{"formula": "TiSiO4", "sg": "Cmmm", "xc": "DFT-HSE06", "formation enthalpy [eV per atom]": -2.90}
{"formula": "In₄SnS₄", "sg": "Pa3̄", "xc": "DFT-r2SCAN", "formation enthalpy [eV per atom]": -0.66}